We ran GW (G0W0@PBEsol) on Li2Hf3ZrN6 (Cm) and found that its calculated VBM–CBM gap is 2.61 eV.